Relaxed structures from a DFT study of the CsCl-type RuAl(110) / 7 atomic planes of N-terminated rock-salt TaN(111) / CsCl-type RuAl(110) junction

They can include metastable forms and reference structures, such as a clean host or a free molecule. Learned potentials proposed many of the starting structures, and made any amorphous part.

The stack (80 Al, 48 N, 80 Ru and 36 Ta atoms), relaxed in r2SCAN under constraints:
244
Lattice="6.05 0 0 0 16.6345 0 0 0 41" pbc="T T F"
Ru 1.512 1.248 5.001
Ru 4.537 1.248 5.001
Al 0 3.327 5.001
Al 3.025 3.327 5.001
Ru 1.512 5.406 5.001
Ru 4.537 5.406 5.001
Al 0 7.486 5.001
Al 3.025 7.486 5.001
Ru 1.512 9.565 5.001
Ru 4.537 9.565 5.001
Al 0 11.644 5.001
Al 3.025 11.644 5.001
Ru 1.512 13.723 5.001
Ru 4.537 13.723 5.001
Al 0 15.803 5.001
Al 3.025 15.803 5.001
Al 0 1.248 7.107
Al 3.025 1.248 7.107
Ru 1.512 3.327 7.107
Ru 4.537 3.327 7.107
Al 0 5.406 7.107
Al 3.025 5.406 7.107
Ru 1.512 7.486 7.107
Ru 4.537 7.486 7.107
Al 0 9.565 7.107
Al 3.025 9.565 7.107
Ru 1.512 11.644 7.107
Ru 4.537 11.644 7.107
Al 0 13.723 7.107
Al 3.025 13.723 7.107
Ru 1.512 15.803 7.107
Ru 4.537 15.803 7.107
Ru 1.493 1.246 9.207
Ru 4.518 1.246 9.207
Al 3.019 3.327 9.19
Al 6.044 3.327 9.19
Ru 1.524 5.411 9.2
Ru 4.549 5.411 9.2
Al 0.017 7.488 9.214
Al 3.042 7.488 9.214
Ru 1.532 9.563 9.206
Ru 4.556 9.563 9.206
Al 0.005 11.645 9.189
Al 3.03 11.645 9.189
Ru 1.501 13.728 9.199
Ru 4.526 13.728 9.199
Al 3.007 15.805 9.214
Al 6.032 15.805 9.214
Al 2.972 1.232 11.321
Al 5.997 1.232 11.321
Ru 1.498 3.32 11.285
Ru 4.523 3.32 11.285
Al 0.032 5.412 11.294
Al 3.057 5.412 11.294
Ru 1.554 7.49 11.338
Ru 4.579 7.49 11.338
Al 0.052 9.551 11.32
Al 3.077 9.551 11.32
Ru 1.526 11.638 11.283
Ru 4.551 11.638 11.283
Al 2.993 13.729 11.294
Al 6.018 13.729 11.294
Ru 1.471 15.804 11.338
Ru 4.496 15.804 11.338
Al 2.988 3.301 13.296
Al 6.013 3.301 13.296
Al 0.036 11.618 13.294
Al 3.061 11.618 13.294
Ru 1.597 5.388 13.502
Ru 4.622 5.388 13.502
Al 0.095 7.468 13.462
Al 3.12 7.468 13.462
Ru 1.426 13.704 13.504
Ru 4.451 13.704 13.504
Al 2.93 15.784 13.463
Al 5.955 15.784 13.463
Ru 1.373 1.248 13.558
Ru 4.398 1.248 13.558
Ru 1.651 9.567 13.557
Ru 4.676 9.567 13.557
Ta 2.402 1.593 15.844
Ta 5.427 1.593 15.844
Ta 0.764 4.74 15.752
Ta 3.789 4.74 15.751
Ta 0.637 9.912 15.845
Ta 3.662 9.912 15.845
Ta 2.278 13.061 15.752
Ta 5.303 13.061 15.752
N 2.276 3.494 16.303
N 5.301 3.494 16.303
N 0.766 11.812 16.305
N 3.791 11.812 16.305
N 0.899 0.686 16.801
N 3.924 0.686 16.8
N 0.697 6.35 16.846
N 3.722 6.35 16.846
N 2.139 9.005 16.801
N 5.164 9.005 16.801
N 2.342 14.669 16.848
N 5.367 14.669 16.848
Ta 2.201 7.285 17.829
Ta 5.225 7.286 17.83
Ta 0.839 15.603 17.833
Ta 3.863 15.602 17.832
N 0.769 2.727 19.238
N 3.794 2.727 19.238
N 0.713 8.128 19.219
N 3.738 8.128 19.219
N 2.267 11.043 19.239
N 5.292 11.043 19.24
N 2.327 16.444 19.221
N 5.351 16.445 19.222
N 2.23 5.667 19.292
N 5.255 5.667 19.292
N 0.809 13.983 19.293
N 3.834 13.983 19.293
Ta 2.274 3.837 20.058
Ta 5.298 3.837 20.059
Ta 0.764 12.151 20.059
Ta 3.789 12.15 20.058
Ta 0.798 0.997 20.154
Ta 3.822 0.997 20.154
Ta 2.244 9.309 20.157
Ta 5.268 9.309 20.157
Ta 0.697 6.4 20.664
Ta 3.722 6.4 20.664
Ta 2.343 14.715 20.665
Ta 5.368 14.715 20.666
N 2.297 1.841 21.436
N 5.321 1.841 21.436
N 0.742 10.162 21.436
N 3.767 10.162 21.436
N 0.771 4.393 21.51
N 3.796 4.393 21.51
N 2.267 12.709 21.511
N 5.291 12.709 21.511
N 2.183 7.599 21.739
N 5.208 7.599 21.739
N 0.855 15.909 21.745
N 3.88 15.909 21.745
Ta 0.74 2.653 22.762
Ta 3.765 2.653 22.763
Ta 2.284 5.366 22.839
Ta 5.309 5.366 22.839
Ta 2.299 10.973 22.765
Ta 5.324 10.972 22.764
Ta 0.755 13.684 22.839
Ta 3.78 13.684 22.839
Ta 0.667 7.994 23.28
Ta 3.693 7.994 23.28
Ta 2.371 16.311 23.283
Ta 5.396 16.311 23.283
N 0.888 0.994 23.792
N 3.913 0.993 23.792
N 2.151 9.309 23.791
N 5.176 9.309 23.792
N 2.268 3.504 23.934
N 5.293 3.504 23.933
N 0.769 11.821 23.937
N 3.795 11.821 23.937
N 0.769 6.088 24.13
N 3.794 6.088 24.13
N 2.27 14.404 24.131
N 5.295 14.404 24.131
Ru 1.263 0.543 25.727
Ru 4.288 0.543 25.727
Ru 1.574 4.723 25.688
Ru 4.599 4.723 25.688
Ru 1.776 8.86 25.727
Ru 4.801 8.86 25.727
Ru 1.465 13.04 25.689
Ru 4.49 13.04 25.689
Al 2.923 2.647 25.843
Al 5.948 2.647 25.843
Al 0.117 10.963 25.844
Al 3.142 10.963 25.844
Al 0.149 6.807 25.907
Al 3.174 6.807 25.908
Al 2.89 15.126 25.908
Al 5.914 15.126 25.908
Al 0.023 4.691 27.846
Al 3.048 4.691 27.846
Al 3.017 13.008 27.848
Al 6.042 13.008 27.848
Al 2.941 0.53 27.921
Al 5.966 0.53 27.921
Ru 1.485 2.614 27.869
Ru 4.51 2.614 27.869
Ru 1.584 6.768 27.898
Ru 4.609 6.768 27.898
Al 0.098 8.847 27.921
Al 3.123 8.847 27.921
Ru 1.555 10.931 27.87
Ru 4.58 10.931 27.87
Ru 1.454 15.085 27.899
Ru 4.479 15.085 27.899
Ru 1.484 0.545 30.01
Ru 4.509 0.545 30.01
Al 3.016 2.621 29.987
Al 6.041 2.621 29.988
Ru 1.524 4.697 29.989
Ru 4.549 4.697 29.989
Al 0.034 6.78 30.006
Al 3.059 6.78 30.006
Ru 1.555 8.862 30.01
Ru 4.58 8.862 30.01
Al 0.023 10.938 29.988
Al 3.048 10.938 29.988
Ru 1.515 13.015 29.989
Ru 4.54 13.015 29.989
Al 3.005 15.098 30.006
Al 6.03 15.098 30.006
Al 0.007 0.541 32.091
Al 3.032 0.541 32.091
Ru 1.52 2.621 32.091
Ru 4.544 2.621 32.091
Al 0.007 4.7 32.091
Al 3.032 4.7 32.091
Ru 1.52 6.78 32.091
Ru 4.544 6.78 32.091
Al 0.007 8.859 32.091
Al 3.032 8.859 32.091
Ru 1.52 10.938 32.091
Ru 4.544 10.938 32.091
Al 0.007 13.018 32.091
Al 3.032 13.018 32.091
Ru 1.52 15.097 32.091
Ru 4.544 15.097 32.091
Ru 1.52 0.541 34.197
Ru 4.544 0.541 34.197
Al 0.007 2.621 34.197
Al 3.032 2.621 34.197
Ru 1.52 4.7 34.197
Ru 4.544 4.7 34.197
Al 0.007 6.78 34.197
Al 3.032 6.78 34.197
Ru 1.52 8.859 34.197
Ru 4.544 8.859 34.197
Al 0.007 10.938 34.197
Al 3.032 10.938 34.197
Ru 1.52 13.018 34.197
Ru 4.544 13.018 34.197
Al 0.007 15.097 34.197
Al 3.032 15.097 34.197

One of the parted halves (40 Al, 48 N, 40 Ru and 36 Ta atoms), relaxed in r2SCAN with the first 32 atoms held:
164
Lattice="6.05 0 0 0 16.6345 0 0 0 41" pbc="T T F"
Al 0.11 0.45 33.455
Al 3.135 0.45 33.455
Ru 1.623 2.53 33.455
Ru 4.647 2.53 33.455
Al 0.11 4.609 33.455
Al 3.135 4.609 33.455
Ru 1.623 6.689 33.455
Ru 4.647 6.689 33.455
Al 0.11 8.768 33.455
Al 3.135 8.768 33.455
Ru 1.623 10.847 33.455
Ru 4.647 10.847 33.455
Al 0.11 12.927 33.455
Al 3.135 12.927 33.455
Ru 1.623 15.006 33.455
Ru 4.647 15.006 33.455
Ru 1.623 0.45 35.561
Ru 4.647 0.45 35.561
Al 0.11 2.53 35.561
Al 3.135 2.53 35.561
Ru 1.623 4.609 35.561
Ru 4.647 4.609 35.561
Al 0.11 6.689 35.561
Al 3.135 6.689 35.561
Ru 1.623 8.768 35.561
Ru 4.647 8.768 35.561
Al 0.11 10.847 35.561
Al 3.135 10.847 35.561
Ru 1.623 12.927 35.561
Ru 4.647 12.927 35.561
Al 0.11 15.006 35.561
Al 3.135 15.006 35.561
Ta 2.361 1.807 16.239
Ta 0.884 4.343 16.381
N 0.668 6.25 16.603
N 3.868 6.264 16.641
Ta 5.287 12.844 16.58
Ta 3.736 4.305 16.736
N 5.285 8.909 16.719
Ta 2.271 12.86 16.734
N 3.779 0.618 16.764
N 2.263 8.83 16.757
N 0.862 0.722 16.867
N 2.32 14.737 16.905
N 5.333 14.694 16.938
N 0.721 11.783 17.275
N 3.802 11.777 17.292
N 5.466 3.683 17.51
N 2.166 3.268 17.562
Ta 2.268 6.925 17.599
Ta 5.301 1.67 17.665
Ta 5.313 7.133 17.664
Ta 0.771 9.766 17.659
Ta 3.758 9.756 17.699
Ta 0.819 15.631 17.899
Ta 3.849 15.651 17.96
N 2.256 10.521 19.048
N 3.75 8.1 19.063
N 0.755 8.156 19.055
N 5.286 10.521 19.066
N 2.157 5.646 19.191
N 5.362 5.759 19.211
N 5.308 16.523 19.176
N 3.956 2.228 19.251
N 0.617 2.333 19.294
N 0.768 14.072 19.359
N 3.799 14.053 19.366
N 2.311 16.333 19.393
Ta 0.765 11.986 19.549
Ta 3.763 11.966 19.573
Ta 2.368 3.546 19.652
Ta 5.241 3.776 19.674
Ta 0.761 0.728 20.362
Ta 3.774 6.269 20.522
Ta 2.184 9.023 20.522
Ta 5.325 9.025 20.533
Ta 3.741 0.826 20.649
Ta 0.764 6.132 20.661
Ta 5.306 14.386 20.687
Ta 2.286 14.564 20.763
N 3.778 4.398 20.962
N 5.294 12.491 21.045
N 2.25 12.552 21.028
N 0.727 4.246 21.163
N 2.265 1.891 21.397
N 2.26 7.248 21.406
N 5.28 7.243 21.417
N 3.748 10.127 21.366
N 0.734 10.165 21.42
N 0.717 15.558 21.661
N 3.893 15.6 21.663
N 5.35 1.436 21.787
Ta 2.218 11.049 22.656
Ta 5.266 11.001 22.671
Ta 0.949 2.665 22.77
Ta 5.455 16.412 23.155
N 3.74 11.996 23.597
N 2.191 9.361 23.741
N 0.726 11.97 23.686
N 0.944 0.927 23.798
N 5.531 3.74 23.816
N 5.216 9.352 23.762
N 2.429 3.525 23.907
N 5.253 14.639 24.039
N 0.874 6.594 24.159
N 3.799 6.582 24.215
N 2.196 14.743 24.349
N 4.138 0.76 24.537
Ta 4.1 2.77 24.701
Ta 0.7 8.475 24.723
Ta 3.703 8.475 24.727
Ta 3.755 13.535 24.742
Ta 2.309 5.318 24.807
Ta 5.362 5.485 24.781
Ta 0.675 13.472 24.883
Ta 2.306 16.616 24.864
Ru 4.525 0.545 26.807
Ru 4.48 4.493 26.887
Ru 1.502 4.647 27.041
Ru 4.805 8.747 26.987
Ru 1.782 8.768 26.996
Ru 4.742 12.99 26.995
Ru 1.518 0.439 27.126
Al 0.193 10.871 27.083
Al 3.246 10.873 27.077
Ru 1.713 12.947 27.097
Al 0.048 2.528 27.178
Al 3.19 6.693 27.247
Al 2.986 2.498 27.318
Al 0.139 6.704 27.269
Al 3.155 15.045 27.3
Al 0.056 15.081 27.264
Al 3.134 0.464 29.21
Ru 4.614 2.532 29.245
Al 3.108 4.606 29.246
Al 0.161 8.778 29.235
Al 3.192 8.784 29.234
Ru 1.661 10.845 29.209
Ru 4.692 10.846 29.197
Al 0.027 0.464 29.268
Ru 1.556 2.538 29.302
Al 0.056 4.612 29.252
Ru 1.639 6.69 29.26
Ru 4.652 6.675 29.258
Al 0.125 12.926 29.253
Al 3.19 12.918 29.275
Ru 1.615 15.01 29.271
Ru 4.645 15.028 29.283
Ru 1.613 0.453 31.343
Ru 1.642 8.773 31.35
Ru 4.667 8.769 31.348
Al 0.124 10.844 31.338
Al 3.156 10.847 31.337
Ru 4.623 0.447 31.369
Al 0.075 2.528 31.39
Al 3.132 2.531 31.37
Ru 1.61 4.608 31.356
Ru 4.634 4.61 31.359
Al 0.117 6.691 31.365
Al 3.136 6.692 31.369
Ru 1.631 12.918 31.355
Ru 4.664 12.926 31.363
Al 0.113 15.007 31.377
Al 3.127 15.001 31.372

One of the parted halves (40 Al, 48 N, 40 Ru and 36 Ta atoms), relaxed in r2SCAN with the first 32 atoms held:
164
Lattice="6.05 0 0 0 16.6345 0 0 0 41" pbc="T T F"
Al 0.11 0.45 33.455
Al 3.135 0.45 33.455
Ru 1.623 2.53 33.455
Ru 4.647 2.53 33.455
Al 0.11 4.609 33.455
Al 3.135 4.609 33.455
Ru 1.623 6.689 33.455
Ru 4.647 6.689 33.455
Al 0.11 8.768 33.455
Al 3.135 8.768 33.455
Ru 1.623 10.847 33.455
Ru 4.647 10.847 33.455
Al 0.11 12.927 33.455
Al 3.135 12.927 33.455
Ru 1.623 15.006 33.455
Ru 4.647 15.006 33.455
Ru 1.623 0.45 35.561
Ru 4.647 0.45 35.561
Al 0.11 2.53 35.561
Al 3.135 2.53 35.561
Ru 1.623 4.609 35.561
Ru 4.647 4.609 35.561
Al 0.11 6.689 35.561
Al 3.135 6.689 35.561
Ru 1.623 8.768 35.561
Ru 4.647 8.768 35.561
Al 0.11 10.847 35.561
Al 3.135 10.847 35.561
Ru 1.623 12.927 35.561
Ru 4.647 12.927 35.561
Al 0.11 15.006 35.561
Al 3.135 15.006 35.561
N 2.366 9.261 16.56
N 5.368 9.27 16.567
N 3.886 12.137 16.62
N 0.883 0.927 16.719
N 3.888 0.927 16.74
N 2.378 3.719 16.726
N 5.403 3.715 16.729
N 0.848 6.496 16.681
N 0.842 12.155 16.662
N 3.875 6.462 16.761
N 5.399 14.849 16.809
N 2.383 14.856 16.804
Ta 0.85 10.416 17.401
Ta 3.86 10.439 17.428
Ta 0.853 4.78 17.534
Ta 2.349 7.623 17.483
Ta 5.396 7.628 17.478
Ta 2.373 2.014 17.589
Ta 5.414 1.978 17.571
Ta 0.861 15.822 17.573
Ta 3.882 15.826 17.595
Ta 3.89 4.78 17.695
Ta 2.381 13.031 17.789
Ta 5.373 13.034 17.764
N 0.839 8.266 18.847
N 3.864 8.147 18.93
N 2.339 10.827 18.866
N 5.38 10.836 18.866
N 2.383 0.023 19.046
N 5.446 0.084 18.999
N 3.905 2.644 18.955
N 0.867 2.722 18.992
N 2.303 5.417 19.029
N 5.47 5.409 19.03
N 3.871 14.062 19.048
N 0.889 14.045 19.084
Ta 0.848 11.953 20.02
Ta 3.837 11.971 20.027
Ta 2.406 3.512 20.297
Ta 5.399 3.5 20.316
Ta 2.298 9.045 20.287
Ta 5.425 9.069 20.278
Ta 0.891 0.609 20.401
Ta 3.897 0.975 20.399
Ta 3.89 6.255 20.351
Ta 0.859 6.079 20.451
Ta 5.367 14.407 20.469
Ta 2.441 14.48 20.528
N 5.413 7.342 21.142
N 3.897 4.555 21.244
N 2.353 7.334 21.151
N 3.85 10.122 21.292
N 0.805 10.13 21.358
N 2.333 12.733 21.426
N 5.376 12.66 21.382
N 0.768 15.62 21.411
N 3.985 15.72 21.427
N 2.36 1.725 21.468
N 5.46 1.714 21.519
N 0.89 4.479 21.555
Ta 0.919 2.68 22.603
Ta 2.287 10.974 22.622
Ta 5.332 10.974 22.705
Ta 5.248 16.251 23.124
N 0.718 0.723 23.725
N 2.261 9.246 23.739
N 5.282 9.234 23.745
N 3.812 11.794 23.732
N 0.798 11.774 23.788
N 5.545 3.581 23.921
N 2.483 3.397 23.996
N 5.264 14.555 24.006
N 0.917 6.494 24.208
N 3.856 6.475 24.212
N 3.948 0.625 24.32
N 2.17 14.639 24.351
Ta 4.102 2.599 24.736
Ta 0.766 8.389 24.695
Ta 3.775 8.381 24.68
Ta 3.74 13.432 24.736
Ta 2.382 5.191 24.822
Ta 5.418 5.347 24.77
Ta 2.119 16.542 24.767
Ta 0.675 13.337 24.9
Ru 4.547 0.549 26.907
Ru 4.488 4.521 26.943
Ru 4.778 8.747 26.997
Ru 1.754 8.755 27.011
Ru 4.74 12.99 26.989
Ru 1.546 0.437 27.118
Ru 1.504 4.641 27.078
Al 0.185 10.859 27.076
Al 3.243 10.857 27.066
Ru 1.725 12.932 27.103
Al 0.048 2.527 27.172
Al 3.179 6.694 27.243
Al 0.067 15.083 27.249
Al 3.001 2.513 27.329
Al 0.113 6.696 27.258
Al 3.16 15.05 27.284
Al 0.029 0.459 29.238
Al 3.143 0.459 29.211
Al 0.155 8.779 29.228
Al 3.185 8.787 29.23
Ru 1.656 10.851 29.203
Ru 4.688 10.856 29.197
Ru 1.556 2.536 29.311
Ru 4.62 2.529 29.262
Al 0.044 4.614 29.26
Al 3.114 4.607 29.257
Ru 1.631 6.689 29.26
Ru 4.647 6.682 29.264
Al 0.124 12.927 29.259
Al 3.19 12.92 29.287
Ru 1.617 15.002 29.262
Ru 4.648 15.013 29.286
Ru 1.612 0.453 31.337
Ru 1.639 8.774 31.345
Ru 4.665 8.771 31.345
Al 0.125 10.842 31.336
Al 3.153 10.844 31.335
Ru 4.629 0.44 31.365
Al 0.074 2.527 31.393
Al 3.134 2.528 31.374
Ru 1.609 4.608 31.355
Ru 4.632 4.612 31.364
Al 0.115 6.693 31.365
Al 3.132 6.694 31.368
Ru 1.631 12.915 31.359
Ru 4.664 12.923 31.369
Al 0.118 15.004 31.374
Al 3.124 15.001 31.371

One of the parted halves (40 Al and 40 Ru atoms), relaxed in r2SCAN with the first 32 atoms held:
80
Lattice="6.05 0 0 0 16.6345 0 0 0 41" pbc="T T F"
Ru 1.512 1.248 5.001
Ru 4.537 1.248 5.001
Al 0 3.327 5.001
Al 3.025 3.327 5.001
Ru 1.512 5.406 5.001
Ru 4.537 5.406 5.001
Al 0 7.486 5.001
Al 3.025 7.486 5.001
Ru 1.512 9.565 5.001
Ru 4.537 9.565 5.001
Al 0 11.644 5.001
Al 3.025 11.644 5.001
Ru 1.512 13.723 5.001
Ru 4.537 13.723 5.001
Al 0 15.803 5.001
Al 3.025 15.803 5.001
Al 0 1.248 7.107
Al 3.025 1.248 7.107
Ru 1.512 3.327 7.107
Ru 4.537 3.327 7.107
Al 0 5.406 7.107
Al 3.025 5.406 7.107
Ru 1.512 7.486 7.107
Ru 4.537 7.486 7.107
Al 0 9.565 7.107
Al 3.025 9.565 7.107
Ru 1.512 11.644 7.107
Ru 4.537 11.644 7.107
Al 0 13.723 7.107
Al 3.025 13.723 7.107
Ru 1.512 15.803 7.107
Ru 4.537 15.803 7.107
Ru 1.512 1.244 9.206
Ru 4.537 1.245 9.206
Al 3.025 3.324 9.193
Al 6.049 3.324 9.193
Ru 1.511 5.402 9.206
Ru 4.536 5.403 9.206
Al 0 7.482 9.193
Al 3.024 7.482 9.193
Ru 1.512 9.562 9.206
Ru 4.537 9.561 9.206
Al 3.025 11.641 9.193
Al 6.049 11.641 9.193
Ru 1.512 13.72 9.206
Ru 4.537 13.72 9.206
Al 0 15.8 9.193
Al 3.024 15.8 9.193
Al 0 1.241 11.314
Al 3.024 1.241 11.314
Ru 1.512 3.32 11.28
Ru 4.537 3.321 11.28
Al 3.024 5.4 11.314
Al 6.049 5.4 11.314
Ru 1.512 7.479 11.281
Ru 4.537 7.479 11.28
Al 0 9.558 11.314
Al 3.024 9.558 11.314
Ru 1.512 11.638 11.28
Ru 4.537 11.637 11.28
Al 3.025 13.717 11.314
Al 6.049 13.717 11.314
Ru 1.512 15.796 11.279
Ru 4.537 15.797 11.28
Ru 1.512 1.24 13.398
Ru 4.537 1.238 13.399
Al 3.025 3.319 13.363
Al 6.049 3.319 13.364
Ru 1.512 5.397 13.398
Ru 4.537 5.399 13.398
Al 0 7.477 13.364
Al 3.024 7.477 13.364
Ru 1.512 9.557 13.4
Ru 4.537 9.556 13.398
Al 3.025 11.635 13.363
Al 6.048 11.636 13.363
Ru 1.512 13.714 13.397
Ru 4.537 13.716 13.399
Al 0.001 15.794 13.363
Al 3.023 15.794 13.363

One of the parted halves (40 Al, 48 N, 40 Ru and 36 Ta atoms), relaxed in r2SCAN with the first 32 atoms held:
164
Lattice="6.05 0 0 0 16.6345 0 0 0 41" pbc="T T F"
Ru 1.512 1.248 5.001
Ru 4.537 1.248 5.001
Al 0 3.327 5.001
Al 3.025 3.327 5.001
Ru 1.512 5.406 5.001
Ru 4.537 5.406 5.001
Al 0 7.486 5.001
Al 3.025 7.486 5.001
Ru 1.512 9.565 5.001
Ru 4.537 9.565 5.001
Al 0 11.644 5.001
Al 3.025 11.644 5.001
Ru 1.512 13.723 5.001
Ru 4.537 13.723 5.001
Al 0 15.803 5.001
Al 3.025 15.803 5.001
Al 0 1.248 7.107
Al 3.025 1.248 7.107
Ru 1.512 3.327 7.107
Ru 4.537 3.327 7.107
Al 0 5.406 7.107
Al 3.025 5.406 7.107
Ru 1.512 7.486 7.107
Ru 4.537 7.486 7.107
Al 0 9.565 7.107
Al 3.025 9.565 7.107
Ru 1.512 11.644 7.107
Ru 4.537 11.644 7.107
Al 0 13.723 7.107
Al 3.025 13.723 7.107
Ru 1.512 15.803 7.107
Ru 4.537 15.803 7.107
Ru 1.493 1.245 9.206
Ru 4.517 1.245 9.205
Al 3.018 3.328 9.186
Al 6.045 3.328 9.186
Ru 1.524 5.414 9.199
Ru 4.55 5.414 9.198
Al 0.017 7.491 9.214
Al 3.042 7.49 9.214
Ru 1.531 9.566 9.206
Ru 4.556 9.566 9.207
Al 0.005 11.647 9.192
Al 3.03 11.647 9.192
Ru 1.501 13.729 9.202
Ru 4.525 13.729 9.202
Al 3.006 15.804 9.216
Al 6.032 15.803 9.216
Al 2.972 1.232 11.318
Al 5.994 1.232 11.315
Ru 1.497 3.321 11.278
Ru 4.521 3.32 11.275
Al 0.03 5.416 11.291
Al 3.06 5.417 11.288
Ru 1.553 7.495 11.338
Ru 4.579 7.495 11.339
Al 0.052 9.556 11.322
Al 3.076 9.555 11.323
Ru 1.526 11.641 11.288
Ru 4.55 11.641 11.289
Al 2.993 13.731 11.304
Al 6.017 13.731 11.302
Ru 1.471 15.806 11.343
Ru 4.495 15.805 11.341
Al 2.986 3.304 13.282
Al 6.004 3.3 13.28
Al 0.036 11.62 13.3
Al 3.058 11.622 13.3
Ru 1.365 1.251 13.549
Ru 1.601 5.389 13.488
Ru 4.624 5.387 13.499
Al 0.095 7.469 13.463
Al 3.122 7.47 13.463
Ru 1.425 13.709 13.522
Ru 4.452 13.705 13.524
Al 2.931 15.785 13.469
Al 5.95 15.786 13.467
Ru 4.389 1.25 13.563
Ru 1.656 9.566 13.569
Ru 4.68 9.568 13.566
Ta 0.777 4.708 15.72
Ta 3.806 4.702 15.744
Ta 2.418 1.583 15.814
Ta 5.435 1.583 15.836
Ta 3.672 9.915 15.848
Ta 2.298 13.085 15.769
Ta 5.321 13.064 15.772
Ta 0.656 9.916 15.854
N 2.287 3.472 16.286
N 5.316 3.475 16.299
N 0.788 11.817 16.307
N 3.805 11.815 16.302
N 0.916 0.693 16.799
N 3.929 0.709 16.838
N 0.702 6.294 16.847
N 5.177 9.018 16.832
N 3.729 6.286 16.876
N 2.151 9.02 16.851
N 5.365 14.646 16.922
N 2.352 14.668 16.907
Ta 2.209 7.239 17.832
Ta 5.246 7.264 17.814
Ta 0.833 15.645 17.832
Ta 3.87 15.654 17.878
N 0.701 8.145 19.088
N 3.737 8.201 19.127
N 2.31 11.245 19.13
N 5.314 11.253 19.126
N 5.399 16.486 19.195
N 0.694 2.842 19.271
N 3.769 2.87 19.307
N 2.265 16.496 19.278
N 0.877 14.125 19.423
N 3.829 14.09 19.425
N 2.219 5.792 19.466
N 5.246 5.799 19.453
Ta 2.175 9.384 19.871
Ta 5.295 9.397 19.894
Ta 0.792 12.222 19.983
Ta 3.811 12.227 20.007
Ta 3.827 1.01 20.082
Ta 0.747 1.151 20.138
Ta 2.251 3.877 20.137
Ta 5.24 3.987 20.21
Ta 5.393 14.774 20.711
Ta 0.718 6.554 20.828
Ta 3.732 6.566 20.832
Ta 2.329 14.822 20.886
N 2.196 1.942 21.435
N 2.231 8.032 21.393
N 5.288 8.023 21.398
N 3.797 10.35 21.416
N 0.758 10.357 21.423
N 2.284 12.856 21.387
N 5.343 12.859 21.379
N 3.894 16.04 21.407
N 5.29 1.762 21.563
N 0.73 4.487 21.586
N 3.706 4.478 21.586
N 0.779 15.637 21.981
Ta 3.792 8.624 22.834
Ta 2.326 11.32 22.755
Ta 5.355 11.359 22.82
Ta 2.208 5.209 22.916
Ta 5.235 5.18 22.913
Ta 0.764 8.596 22.872
Ta 3.602 2.351 22.972
Ta 0.603 2.402 23.076
N 3.739 6.618 23.128
Ta 4.991 16.246 23.136
N 0.701 6.613 23.177
N 3.303 0.682 23.848
N 2.179 3.419 23.84
N 5.141 3.411 23.84
N 2.275 9.511 23.761
N 5.299 9.527 23.761
N 3.787 12.225 23.801
Ta 1.802 15.936 23.831
N 0.846 12.105 23.91
N 0.474 0.81 24.067
N 5.838 14.868 24.335
Ta 4.009 13.935 24.623
Ta 0.722 13.486 25.208
N 2.342 14.625 25.376
